## KTl2In3Cl6 (C2/m)
r2SCAN+rVV10 results
electron effective mass me* along the b direction: 0.38 mₑ
conduction-band effective mass at 4° from the c axis: 0.42 mₑ
CB effective mass me* at 4° from the a* direction: 0.46 mₑ